With r²SCAN+rVV10, we obtain for an MFM capacitor at 0 V (ferroelectric: Pca21 HfO$_{2}$ (001), both electrodes: Co-terminated CoSi$_{2}$ (001)) (8 cation planes thick, fluorite-type CoSi2 strained to fit the film, abrupt single-domain model, polarization counted from cubic fluorite, polarized from bottom to top, with one O moved from the film's outermost layer into the electrode at the top interface, one per 52 Å², neutral cell, planes counted from the interface that the polarization points away from) (remark: not checked against measurements; the electrode is strained by up to 5.6%) a cation ⟨q$_{Bader}$⟩ in cation layer 1 of 2.60 e, a cation ⟨q$_{Bader}$⟩ in cation layer 2 of 2.66 e, a cation ⟨q$_{Bader}$⟩ in cation layer 3 of 2.66 e, a cation ⟨q$_{Bader}$⟩ in cation layer 4 of 2.66 e, a cation ⟨q$_{Bader}$⟩ in cation layer 5 of 2.66 e and a cation ⟨q$_{Bader}$⟩ in cation layer 6 of 2.66 e.
With r²SCAN+rVV10, we obtain for a shorted capacitor of tetragonal (P4mm) PbTiO3 (001) on SrO-ended SrRuO3(001) and under Al(001) (17 cation planes thick, ending in TiO2, cubic perovskite SrRuO3 and fcc Al strained to fit the film, abrupt single-domain model, polarized away from the top interface, reached by spontaneous reversal from the opposite polarity, planes counted from the interface that the polarization points away from) (remark: not checked against measurements; an electrode reconstructed) a cation ⟨q$_{Bader}$⟩ in cation layer 1 of 2.18 e, a cation ⟨q$_{Bader}$⟩ in cation layer 2 of 1.42 e, a cation ⟨q$_{Bader}$⟩ in cation layer 3 of 2.27 e, a cation ⟨q$_{Bader}$⟩ in cation layer 4 of 1.42 e, a cation ⟨q$_{Bader}$⟩ in cation layer 5 of 2.28 e and a cation ⟨q$_{Bader}$⟩ in cation layer 6 of 1.42 e.